Calculated properties

Compound; Symmetry; Functional; Remark; Result; observed
CuGaSeS; I212121; r2SCAN+rVV10; -; phonon thermal conductivity κph in the direction where it is highest, from the Boltzmann equation with r2SCAN at 300 K 8.03 W/m·K; -
CaCu4Ga; #187; DFT (r2SCAN); -; intrinsic resistivity at 300 K 9 μΩ-cm; -
kesterite Ag2ZnGeS4; I-4; HSE06+D3; -; "calculated smallest direct band-gap energy Eg,dir 2.28 eV; calculated Eg^SOC 2.27 eV; density 4.80 g/cm3; energy relative to the most stable decomposition products -18 meV atom⁻¹"; "Ag2ZnGeS4 (phase not stated): band gap 2.5 eV (powder); Ag2ZnGeS4 (tetragonal): density 4.6799 g/cm³ (calculated from X-ray cell); Ag2ZnGeS4 (tetragonal, I-42m): band gap 2.5 eV"
Pt2YZn4; #136; DFT (r2SCAN); -; volume per atom 17 A^3/atom; -
GeO6Si2; #5; hybrid DFT (HSE06); -; calculated band-gap energy 6.8 eV; -
SbSc4Te3; #139; r2SCAN, for the best-conducting or the mean polarisation; above a zero of ε1 at 1.47 eV that is too damped to count; lowest plasmon excitation energy (polarization-averaged or polarized along the best-conducting direction) 16.56 eV; -
α-Ta5Si3; I4/mcm; DFT (r2SCAN); -; "modulus of rigidity (G) 124 GPa; Young's modulus 315 GPa"; -
C2TiV2; #166; DFT (r2SCAN); -; enthalpy of formation -0.7 eV atom⁻¹; -